h-BN (No. 194), complex of a C-on-N substitution and an O-on-N substitution, at the measured lattice, charge +1, spin 1/2, about Cs symmetry, nucleus: B with 1 N at 1.40 Å, 1 C at 1.49 Å and 1 O at 1.49 Å, 1.49 Å from the atom with the most spin / HSE06 hybrid DFT / ¹¹B quadrupolar coupling constant C_Q: -3.96 MHz / asymmetry parameter η: 0.81 / net spin within the atom's Voronoi cell: 0.060 electrons / l = 0 projected spin population in the atom's PAW sphere: -0.003 electrons / net p-electron spin within the atom's projector augmented-wave sphere: 0.018 electrons
GaN, complex of a B-on-Ga substitution and a Mn-on-Ga substitution, charge +1, spin 3/2, about C1 symmetry, nucleus: B with 4 N at 1.65 to 1.67 Å, part of the defect, 3.15 Å from the atom with the most spin / r²SCAN on HSE06 geometries / ¹¹B quadrupolar coupling constant C_Q: 0.18 MHz / net spin within the atom's Voronoi cell: 0.018 electrons
4H-SiC, complex of an Al-on-Si substitution and a B-on-Si substitution, 4H polytype, charge -1, spin 1/2, on the hexagonal site of Si and the quasi-cubic site of Si, about Cs symmetry, nucleus: B with 3 C at 1.60 to 1.66 Å, part of the defect, 2.5 Å from the atom with the most spin / HSE06 hybrid DFT / ¹¹B quadrupolar coupling constant C_Q: 3.84 MHz / asymmetry parameter η: 0.17 / net spin within the atom's Voronoi cell: 0.008 electrons / l = 0 projected spin population in the atom's PAW sphere: -0.001 electrons / net p-electron spin within the atom's projector augmented-wave sphere: -0.007 electrons